crystal  symmetry  theory  remark  average altermagnetic spin splitting (HSE06) [eV]
WCl4  Fdd2  a study of an altermagnet's splitting in HSE06 (with r2SCAN+U+rVV10's k-mesh correction)  -  0.066
tusionite (MnSn(BO3)2)  -  a test of r2SCAN+U's magnetic order (no splitting calculated)  -  0.000
MnPdO4  I41md  a study of an altermagnet's splitting in HSE06 (with r2SCAN's k-mesh correction)  from a coarse k-mesh  0.060
Y4MnFe3O12  P-1  a test of r2SCAN's magnetic order (no splitting calculated)  -  0.000
Lu2Sc5Cr3N10  C2  a study of an altermagnet's splitting in HSE06 (with r2SCAN+rVV10's k-mesh correction)  from a coarse k-mesh  0.055
Co2O(SO4)  I41/amd  a study of an altermagnet's splitting in HSE06 (with r2SCAN+U+rVV10's k-mesh correction)  -  0.054
MnF2  Pbcn  a study of an altermagnet's splitting in HSE06 (with r2SCAN+U's k-mesh correction)  -  0.029
KVP2S7  C2  a test of r2SCAN's magnetic order (no splitting calculated)  -  0.000
blossite (Cu2V2O7)  -  a study of an altermagnet's splitting in HSE06 (with r2SCAN's k-mesh correction)  from a coarse k-mesh  0.017
TlCu2F7  Imma  a study of an altermagnet's splitting in HSE06 (with r2SCAN+rVV10's k-mesh correction)  from a coarse k-mesh  0.051
3R-NbS2  R3m  a test of r2SCAN+rVV10's magnetic order (no splitting calculated)  -  0.000
RbCuCrF6  C2  a test of r2SCAN's magnetic order (no splitting calculated)  -  0.000
Cs2Cu4ClF11  P21  a study of an altermagnet's splitting in HSE06 (with r2SCAN's k-mesh correction)  from a coarse k-mesh  0.011
Cs2Mn3Te4  Ibam  a test of r2SCAN+rVV10's magnetic order (no splitting calculated)  -  0.000
Ba3LaCu3NiO8  C2/c  a study of an altermagnet's splitting in HSE06 (with r2SCAN's k-mesh correction)  from a coarse k-mesh  0.031
VI3  P-1  a test of r2SCAN+U+rVV10's magnetic order (no splitting calculated)  -  0.000
TcClF3  P-4n2  a study of an altermagnet's splitting in HSE06 (with r2SCAN's k-mesh correction)  from a coarse k-mesh  0.064
CsMnHO  Ima2  a study of an altermagnet's splitting in HSE06 (with r2SCAN's k-mesh correction)  -  0.018
Mn3SeS2  Cmc21  a test of r2SCAN's magnetic order (no splitting calculated)  -  0.000
KFe2Mo2O10H3  C2/m  a study of an altermagnet's splitting in HSE06 (with r2SCAN+U's k-mesh correction)  -  0.050
TiCl3  C2/m  a test of r2SCAN+U+rVV10's magnetic order (no splitting calculated)  -  0.000
Rb2VBr4F2  I4/mmm  a test of r2SCAN+U+rVV10's magnetic order (no splitting calculated)  -  0.000
LaCrO4  P21/c  a test of r2SCAN's magnetic order (no splitting calculated)  -  0.000
Li2MnO2  I212121  a study of an altermagnet's splitting in HSE06 (with r2SCAN's k-mesh correction)  from a coarse k-mesh  0.085
monoclinic TiO  C2/m  a test of r2SCAN+U's magnetic order (no splitting calculated)  -  0.000
Cu2PO4  C2/c  a test of r2SCAN's magnetic order (no splitting calculated)  -  0.000
ScCrBr6  P-31c  a test of r2SCAN+rVV10's magnetic order (no splitting calculated)  -  0.000
CdMnO3  Pnma  a test of r2SCAN+U's magnetic order (no splitting calculated)  -  0.000
CrAsO4  P21/c  a test of r2SCAN+U's magnetic order (no splitting calculated)  -  0.000
Fe2(PO4)Cl  Fddd  a study of an altermagnet's splitting in HSE06 (with r2SCAN+U's k-mesh correction)  -  0.229
CsPd2F5  Imma  a study of an altermagnet's splitting in HSE06 (with r2SCAN's k-mesh correction)  from a coarse k-mesh  0.048
Cs2CoCl5  P4/mmm  a test of r2SCAN+U+rVV10's magnetic order (no splitting calculated)  -  0.000